First-principles data

gas-phase ion-pair formation e⁻ + Si(OH)2(OEt)2 → Si(OH)2(OEt)⁺ + OEt⁻ + e⁻ by PBE0-D3(BJ)//ωB97X-D3(BJ) (remark: not checked against measurements) -> thermochemical reaction threshold ΔE(0 K) 9.97 eV
gas-phase dissociative ionization e⁻ + Rh(hfac)(CO) → Rh(CO) + hfac⁺ (rearranged) + 2 e⁻, hfac: hexafluoroacetylacetonato by B2GP-PLYP-D3(BJ)//ωB97X-D3(BJ) (remark: not checked against measurements) -> thermochemical reaction threshold ΔE(0 K) 13.74 eV